orthorhombic ordered Ta0.75Nb0.25Ru [Imm2, No. 44] was studied in RPA@r²SCAN, where its E_mix (ref. TaRu and NbRu, both Cmmm) equals -8.500 meV atom⁻¹.
orthorhombic ordered Ta0.5Nb0.5Ru [Imma, No. 74] was studied in RPA@r²SCAN, where its E_mix (ref. TaRu and NbRu, both Cmmm) equals -7.160 meV atom⁻¹.